DFT results

DFT-PBEsol predicts that SrCa3Te2S2 [Cmmm] (-0.75% biaxial strain in the (001) plane) has a volume of 27.8 Å³ per atom.

r2SCAN+D3(BJ) gives As1 Hf4 P1 Si2 Te4 [I-42m] a volume of 22.4 Å³ per atom.

RPA@r2SCAN predicts that B1 C1 Rb1 [P6_3/mmc] has a ΔHf of 0.31 eV atom⁻¹.

DFT-PBEsol predicts that Cr2 Ni1 [Fmmm] has a vt (polycrystal) of 3.367 km/s and a ΘD (elastic) of 508.7 K.